With revPBE, we obtain for a (10-11) surface slab of Li₃Al₂ (t_film ≈ 11 Å, surface ∥ parent {411}_cubic) a N(E) within ~0.2 eV of E_F of 0.301 states/eV per atom.